Computed values

CaCuP [P63/mmc], -0.5% biaxial strain in the (0001) plane; PBEsol; density of states within about 0.2 eV of the Fermi level: 0.177 states/eV per atom; energy relative to the unstrained cell: 0.793 meV/atom
SnHfSe4 [Cmmm]; PBEsol; density of states within about 0.2 eV of the Fermi level: 0.183 states/eV per atom
AgRbF₃ [Pm-3m], uniaxial ε_[111] = +1%, ε⊥ = 0; r2SCAN; density of states within about 0.2 eV of the Fermi level: 0.286 states/eV per atom; energy relative to the unstrained cell: 0.464 meV/atom; uniaxial stress, positive in tension: 0.885 GPa
L12 MnPt₃; LDA; density of states within about 0.2 eV of the Fermi level: 0.855 states/eV per atom; spin polarisation near the Fermi level: 36.18 %; largest spin moment on one atom: 3.546 μB; vs experimental value: ordered moment 3.64 μB (Cu3Au type, for Mn, ordered state)